r²SCAN predicts that Ga4Pt3Y [#123] has a density of states within about 0.4 eV of the Fermi level of 0.438 states/eV per atom.
PET-OMat-S (machine-learned potential) gives NbZr2CN2 [#164] a bulk modulus of 247 GPa.
rVV10 gives a sheet of P2WO8 [P-3m1] (2 layers) a computed band gap of 1.66 eV.
r²SCAN+SOC predicts that a (100)-oriented MnMgP surface [#129] (3.7 Å thick film) has a magnetic moment of 1.33 μB per atom.
GGA-PBEsol gives a neutral Si antisite on the vanadium site in Ni2VSi3 [#115] (24-atom cell, chemical potentials of the pure elements) a formation energy of -0.13 eV.
r²SCAN+D4 predicts that HgO [#15] has a computed band gap of 1.41 eV. As measured, HgO (Pnma) has a band gap of 2.21 eV (300 K).
PBEsol+D3(BJ) predicts that the (100) surface of Cd2SeTe [P4/nmm] (6.2 Å film) has a work function of 4.94 eV.
r²SCAN predicts that Li incorporated on the Ag sublattice (next to 4 Ag, 5 Al and 4 Cu) in Al3CuAg3 [#107] (substituted fraction x = 1/15) has a substitution energy of -0.54 eV.
LDA predicts that a (10-11) surface slab of Ni6Nb2Ta5 (around 8 Å in thickness, indices relative to the ordered structure's axes) has a work function of 4.55 eV.
GGA-PBEsol predicts that Mo incorporated on the Ti sublattice (site 2 of 2) in Ti3La4O12 [#148] (substituted fraction x = 1/6) (remark: doubtful: differences from other cells or methods may come from unequal k-meshes, smearings or other settings) has a largest spin moment on one atom of 0.882 μB.
r²SCAN gives a neutral Al-on-Mg antisite (next to 12 Mg) in Mg14CuAl [P-6m2] (48-atom cell) a density of states within about 0.4 eV of the Fermi level of 0.335 states/eV per atom.
GGA-PBEsol gives Ru3Hf5 [#123] a density of states within about 0.4 eV of the Fermi level of 0.707 states/eV per atom.
GGA-PBEsol gives the (001) surface of RuAl2 [I4/mmm] (12.6 Å film) a work function of 3.03 eV.
GGA-PBEsol predicts that SnPt3Sr2 [#166] has a density of states within about 0.4 eV of the Fermi level of 0.455 states/eV per atom.
HSE06 gives Al2NiY [#63] a formation energy of -0.72 eV per atom.
WC predicts that the (010) surface of NbMo5 [C2/m] (6.7 Å film) has a work function of 4.38 eV.
r²SCAN gives a neutral C vacancy in Ti2C [P-3m1] (27-atom cell) a mean outward shift of the defect site's first shell of neighbours of 0.057 Å and a largest shift of a host atom of 0.059 Å.
GGA-PBEsol predicts that a (100)-oriented CdPd2Dy2 surface [#127] (3.8 Å thick film) has a density of states within about 0.2 eV of the Fermi level of 3.455 states/eV per atom, a spin polarisation near the Fermi level of -78.24 % and a largest spin moment on one atom of 4.498 μB.
HSE06 predicts that Na incorporated on the Ta sublattice (site 1 of 2) in 6R-TaSe2 (substituted fraction x = 1/8) (remark: doubtful: the cells may differ in a second way, such as a distortion that only some of them made, so their differences needn't come from the stated change) has a density of states within about 0.4 eV of the Fermi level of 0.372 states/eV per atom.
GGA-PBEsol gives a neutral vacant Mn site (next to 3 Co and 3 Mn) in AlCo3Mn5Nb3 [#156] (supercell of 36 atoms) a density of states within about 0.4 eV of the Fermi level of 1.211 states/eV per atom.
r²SCAN gives Si substituting for Ga in Mg5GaSn [P4/mmm] (1 in 8) a lattice constant a of 4.624 Å, a lattice constant c of 7.206 Å, a mean distance from the doped site to its 8 nearest neighbours of 2.772 Å and a change in volume per atom of -0.068 %.
HSE06 predicts that a (110) film of CaLaS2 (about 12 Å thick ({100} on the underlying cubic axes), with Mg for the outermost Ca) has a work function of 2.39 eV.
r²SCAN gives a neutral H interstitial in BaAu3Ga2 [P6/mmm] (36-atom cell) a density of states within about 0.4 eV of the Fermi level of 0.390 states/eV per atom.
HSE06 gives SnRhSr [#129] (remark: doubtful: it includes the strain energy of another functional's geometry) a formation energy of -0.73 eV per atom.
LDA gives Ag incorporated on the Pd sublattice in Cu7Pd [#225] (substituted fraction x = 1/4) (remark: doubtful: it includes the strain energy of another functional's geometry) a substitution energy of 0.91 eV.
GGA-PBEsol gives Cu2NiRh [#166] a volume of 11.8 Å³ per atom.
SevenNet-l3i5 (machine-learned potential) predicts that RbBrF [#139] has a shear modulus (Hill average) of 7.24 GPa, a Young's modulus (Hill average) of 19.18 GPa, an elastic constant C11 of 28.15 GPa, an elastic constant C12 of 9.53 GPa, an elastic constant C13 of 11.39 GPa and an elastic constant C33 of 48.80 GPa.
N12 predicts that Pt incorporated on the Co sublattice in Ni3CoGe2Si2 [#38] (substituted fraction x = 1/4) has a substitution energy of 0.14 eV.
GGA-PBEsol predicts that ZrHf2N [#52] has a volume of 17.3 Å³ per atom.
r²SCAN predicts that a (11-20)-oriented YFrO2 surface [#194] (3.5 Å thick film) has a mean distance to the nearest neighbour of 2.320 Å, a distance between the film's outermost nuclei of 3.225 Å and a shortest distance between two atoms of 2.126 Å.
TM gives Cu2AuLa [#63] (remark: doubtful: it includes the strain energy of another functional's geometry) a formation energy of -0.29 eV per atom.
SG4 gives a neutral H interstitial in Ba4SrAu2O8 [I4/mmm] (60-atom cell, from the pure elements) (remark: doubtful: it includes the strain energy of another functional's geometry) a formation energy of 1.30 eV.